Simulation summary

PBEsol run on monoclinic Ir2Al8Ge (iridium aluminum germanide) in C2/m finished: density of states within about 0.4 eV of the Fermi energy = 0.249 states/eV per atom
HISS run on monoclinic CaOCl in C2/m, 2D sheet, 2 layers thick finished: computed direct gap Eg,dir = 6.502 eV, hole conductivity effective mass (directional harmonic mean) = 1.617 m0
PBEsol run on tetragonal intermetallic Mg5Pd4Sn in P4/mmm, (110)-oriented surface, film 6.6 angstroms in thickness finished: computed VBM–CBM gap = 0.0 eV
HSE06 run on monoclinic Y2NiF8 (yttrium nickel fluoride) in C2/m, (110)-oriented surface, film 16.5 angstroms in thickness finished: net magnetic moment μ = 0.2 μ_B/atom